First-principles data

With r2SCAN, we obtain for aluminum on the silicon site (Al(Si)) in ordered RuGe₀.₇₅Si₀.₂₅ in R3 (substituted fraction x = 1/4) a ΔE_sub of -0.12 eV.
With revPBE, we obtain for ordered CoCuIn₁.₅Al₁.₅ in Pm an average DOS within approximately ±0.4 eV of the Fermi level of 0.399 states/eV per atom.
With LDA, we obtain for a nanosheet of BiSbSe₂Te in R3m (2 ML) an ionization potential of 5.40 eV.
With PET-OMat-S (machine-learned potential), we obtain for a neutral Mg vacancy in MgZn3O4 in P-43m (32-atom cell, from the pure elements) an E_f of 7.83 eV.
With r2SCAN, we obtain for a neutral Si vacancy (site 2 of 3) in Ge2Si3 in C2/m (30-atom cell) a computed occupied-unoccupied gap of 0.000 eV.
Calculations on the (001) surface of rutile GeO₂ (film 5.8 angstroms in thickness) with PBEsol yield a mean nearest-neighbor separation of 1.811 Å, a separation of the film's two opposite outermost atomic planes of 5.818 Å and a shortest interatomic distance of 1.811 Å.
With r2SCAN+rVV10, we obtain for gold on the germanium site (Au(Ge)) in GeSb₂STe₃ in R3m (substituted fraction x = 1/4) a ΔE_sub of 0.52 eV.
Calculations on spinel CdGa2O4 in Fd-3m with PBE yield a modulus of rigidity (Hill average) of 54.32 GPa, an aggregate Young's modulus Y (VRH) of 145.9 GPa, an elastic constant C11 of 193.2 GPa, an elastic constant C12 of 136.0 GPa and an elastic constant C44 of 83.35 GPa.
With RPBE, we obtain for the (100) surface of ordered Hf₁.₅Ti₀.₅NbN₃ in C2/m (film 13.4 angstroms in thickness) an average DOS within approximately ±0.2 eV of the Fermi level of 0.348 states/eV per atom.
Calculations on Se substituting for N (site 3 of 4) in Si2GeN4 in P21/m (1 in 16) with PBE yield a computed largest energy gap near the Fermi level of 1.361 eV and a computed occupied-unoccupied gap of 0.070 eV.
With vdW-DF-cx, we obtain for CrSiTe3 in R-3 (remark: doubtful: the result may have an error that comes from the set-up or the analysis) an electron effective mass of 0.36 m₀.
Calculations on cadmium on the indium site (Cd(In)) (site 2 of 3) in ordered In₀.₇₅Ga₀.₂₅Te in P3m1 (8.33% Cd-doped) with r2SCAN+D3(BJ) yield a lattice parameter along the a axis of 4.269 Å, a c-axis length of 17.18 Å, a doped-site bond distance d_avg, averaged over the 4 nearest neighbours of 2.795 Å and a volume change per atom of -1.601 %.
Calculations on antimony on the germanium site (Sb(Ge)) in ordered Ge₀.₂₅Si₀.₇₅O₂ in Immm (substituted fraction x = 1/4) with LDA yield a ΔE_sub of 5.30 eV.
With HSE06, we obtain for the (110) surface of rock-salt NaBr (film 4.3 angstroms in thickness) a computed Eg of 5.05 eV. In the lab, bulk NaBr (Fm-3m) shows a band gap of 7.7 eV (single crystal).
Calculations on a nanosheet of ordered TaSnSe₃.₅S₀.₅ with SevenNet-0 (machine-learned potential) yield an enthalpy of formation of -0.62 eV per atom.
With PBE, we obtain for high-temperature tetragonal NbPO₅ a lattice parameter along the a axis of 6.481 Å, a c-axis length of 4.193 Å, a ρ_calc of 3.845 g/cm³, a mean nearest-neighbor separation of 1.603 Å and a P–neighbour distance averaged over the 4 closest atoms of 1.540 Å.